Computed values

We ran r²SCAN on Ni5Pt6Zn (space group Cmmm) and found that its mean Bader effective charge QB of Ni is 0.43 e, its mean Bader effective charge QB of Pt is -0.47 e and its mean Bader effective charge QB of Zn is 0.68 e.

We ran r²SCAN on Ba2Sr (space group P-3m1) and found that its mean Bader effective charge QB of Ba is 0.17 e and its mean Bader effective charge QB of Sr is -0.33 e.

We ran r²SCAN on Sc3GeC (space group Cmcm) and found that its mean Bader effective charge QB of Sc is 1.47 e, its mean Bader effective charge QB of Ge is -2.07 e and its mean Bader effective charge QB of C is -2.36 e.

We ran r²SCAN on Li3CrPu3S8 (space group R-3m) and found that its mean Bader effective charge QB of Li is 0.91 e, its mean Bader effective charge QB of Cr is 1.42 e, its mean Bader effective charge QB of Pu is 1.87 e and its mean Bader effective charge QB of S is -1.22 e.

We ran r²SCAN+rVV10 on CsCdAuSe2 (space group Cmme) and found that its mean Bader effective charge QB of Cs is 0.81 e, its mean Bader effective charge QB of Cd is 0.77 e, its mean Bader effective charge QB of Au is -0.10 e and its mean Bader effective charge QB of Se is -0.74 e.

When Mn3Ni3Sn2 (space group R3m) is calculated with r²SCAN, the mean Bader effective charge QB of Mn is 0.50 e, the mean Bader effective charge QB of Ni is -0.49 e and the mean Bader effective charge QB of Sn is -0.01 e.

We ran r²SCAN+rVV10 on SnAtCl (space group Pnma) and found that its mean Bader effective charge QB of Sn is 1.09 e, its mean Bader effective charge QB of At is -0.39 e and its mean Bader effective charge QB of Cl is -0.70 e.

When Pb2SiSe4 (space group P21/c) is calculated with r²SCAN+rVV10, the mean Bader effective charge QB of Pb is 0.98 e, the mean Bader effective charge QB of Si is 2.23 e and the mean Bader effective charge QB of Se is -1.05 e.